DFT results

gaseous pyrimidine by ωB97X-D3(BJ) => carbon–hydrogen bond length 1.087 Å, carbon-carbon bond distance 1.386 Å, carbon–nitrogen bond length 1.332 Å
Si vacancy with added 2 H near the interface of SiO2 on 4H-SiC(11-20), Δz = 2.3 Å into 4H-SiC from interface 1 by r2SCAN (remark: one site in one model; this method missed its lab check) => length of the C-H bond, charge -1 1.091 Å, harmonic C-H stretch frequency at charge -1 3071 cm⁻¹, anharmonic C–H stretch-mode frequency at charge state -1 2940 cm⁻¹, harmonic C–deuterium stretch wavenumber, q = -1 2254 cm⁻¹, anharmonic C-D stretch wavenumber at charge state -1 2184 cm⁻¹
gaseous C6H6⁺, doublet, cation of: benzene by ωB97X-D3(BJ) => carbon–hydrogen bond length 1.084 Å, shortest carbon–carbon bond length 1.362 Å, greatest internuclear distance between two C atoms bonded to each other 1.426 Å
gaseous OSiMe3, name: trimethylsiloxyl radical by ωB97X-D3(BJ) => carbon–hydrogen bond length 1.102 Å, shortest silicon–carbon bond length 1.865 Å, longest Si–C bond length 1.872 Å, R_Si–O 1.681 Å